Computed values

Within r2SCAN+U, MgTiV(PO4)3 (Cc) is found to have a conduction-band density-of-states effective mass of 12 m_e, an effective density of states at the conduction band edge at room temperature of 1e+21 cm^-3, a spacing of the two lowest conduction bands in the spin channel of the CBM of 0.00 eV, a separation between E_c↑ and E_c↓ of 0.06 eV, an effective mass (holes) of 8.8 m_e and a density-of-states mass m_d* for holes of 4.3 m_e.